Calculated properties

r²SCAN run on Ti₃Ag₂N₂ in R3̄m, No. 166, (0001) facet finished: r2SCAN-calculated energy of nondissociative adsorption of H₂O = -0.30 eV
r²SCAN run on In₆Zr₉N₁₃ in P3̄m1, No. 164, (0001) facet finished: r2SCAN-calculated energy of nondissociative adsorption of H₂O = -0.12 eV
r²SCAN run on Ta₄Zn in P2₁/m, No. 11, (001) facet finished: r2SCAN-calculated energy of nondissociative adsorption of H₂O = -0.39 eV
r²SCAN run on skutterudite BaFe₄Sb₁₂, (100) facet finished: r2SCAN-calculated energy of nondissociative adsorption of H₂O = -0.71 eV
r²SCAN run on Co5Ni3Pt7 in I4mm, (001) surface finished: r2SCAN-calculated energy of nondissociative adsorption of H₂O = -0.60 eV
r²SCAN run on Fe₅Co₉NiSi₅ in Pmn2₁, No. 31, (010) facet finished: r2SCAN-calculated energy of nondissociative adsorption of H₂O = -0.59 eV
r²SCAN run on TaNb₂Au in P4/nmm, No. 129, (001) facet finished: r2SCAN-calculated energy of nondissociative adsorption of H₂O = -0.33 eV
r²SCAN run on HfTaAuN in P-3m1, (0001) surface finished: r2SCAN-calculated energy of nondissociative adsorption of H₂O = -0.30 eV
r²SCAN run on dinickel phosphide in Fm3̄m, No. 225, (111) facet finished: r2SCAN-calculated energy of nondissociative adsorption of H₂O = -0.44 eV
r²SCAN run on pentavanadium octasulfide in C2/m, No. 12, (001) facet finished: r2SCAN-calculated energy of nondissociative adsorption of H₂O = -0.54 eV
r²SCAN run on Nb₂VC₃ in P4/nmm, No. 129, (001) facet finished: r2SCAN-calculated energy of nondissociative adsorption of H₂O = -0.77 eV
r²SCAN run on vanadium(II) oxide in Pmmn, No. 59, (010) facet finished: r2SCAN-calculated energy of nondissociative adsorption of H₂O = -0.75 eV
r²SCAN run on Ti12Tl5C8 in P-6m2, (0001) surface finished: r2SCAN-calculated energy of nondissociative adsorption of H₂O = -0.14 eV
r²SCAN run on Ta₇Nb₂Au₄C₆ in P2/m, No. 10, (001) facet finished: r2SCAN-calculated energy of nondissociative adsorption of H₂O = -0.29 eV
r²SCAN run on ScNiB₃ in Cmcm, No. 63, (010) facet finished: r2SCAN-calculated energy of nondissociative adsorption of H₂O = -0.68 eV
r²SCAN run on Ti₃Ir₂Au₂ in I4/mmm, No. 139, (001) facet finished: r2SCAN-calculated energy of nondissociative adsorption of H₂O = -0.23 eV
r²SCAN run on Co₃RuPd₂ in P3̄m1, No. 164, (0001) facet finished: r2SCAN-calculated energy of nondissociative adsorption of H₂O = -0.49 eV
r²SCAN run on NaY2Rh2O7 in Cmc21, (100) surface finished: r2SCAN-calculated energy of nondissociative adsorption of H₂O = -0.79 eV
r²SCAN run on YNi3Ge3 in P4/nmm, (001) surface finished: r2SCAN-calculated energy of nondissociative adsorption of H₂O = -0.14 eV
r²SCAN run on niobium gallium carbide MAX phase, (101̄0) facet finished: r2SCAN-calculated energy of nondissociative adsorption of H₂O = -0.79 eV
r²SCAN run on MoTc₇As₁₅Te in Pm, No. 6, (101) facet finished: r2SCAN-calculated energy of nondissociative adsorption of H₂O = -0.89 eV
r²SCAN run on MgTi₂N₂ in P4/nmm, No. 129, (001) facet finished: r2SCAN-calculated energy of nondissociative adsorption of H₂O = -0.46 eV
r²SCAN run on Ca₂Bi₁₂Se₂₁ in R3̄, No. 148, (0001) facet finished: r2SCAN-calculated energy of nondissociative adsorption of H₂O = -0.12 eV
r²SCAN run on Mg₂In₁₂Sn₁₀PTe₂₃ in Imm2, No. 44, (103) facet finished: r2SCAN-calculated energy of nondissociative adsorption of H₂O = -0.86 eV